First-principles data

O vacancy with added NH near the interface of amorphous SiO2 on amorphous InGaZnO4, a-SiO2 side of interface 1, d = 5.6 Å
functional: TASK
remark: one site in one model; shallow levels aren't counted
stable charge state at the a-InGaZnO4 VBM: 1 e
most stable charge state when EF lies at the CBM of a-InGaZnO4: 0.00 e

an O vacancy with added NH near the interface of amorphous Al2O3 on amorphous InGaZnO4, 0.7 Å into the amorphous InGaZnO4 from interface 2
functional: TASK
remark: one site in one model; shallow levels aren't counted; the passivant doesn't stay bonded at the defect; includes a wider rearrangement of the stack
stable charge state at the a-InGaZnO4 VBM: 2 e
most stable charge state when EF lies at the CBM of a-InGaZnO4: 0.00 e